DFT results

At the DFT (r2SCAN) level, BaMg2Cu2 (I4/mmm) (+0.75% uniaxial strain along [001]) shows a minimum optical phonon frequency ω_min at the Γ point (imaginary modes negative) of 94.89 cm^-1.
According to DFT-PBEsol, Zr2PdN (R-3m) has a minimum optical phonon frequency ω_min at the Γ point (imaginary modes negative) of 87.80 cm^-1, an e-ph resistivity at 300 K (I ∥ ab) of 60.88 μΩ·cm, a phonon-limited resistivity along the c axis at 300 K of 165.4 μΩ·cm, a λ of 1.079 and an electronic mean free path at T = 300 K of 1.996 nm.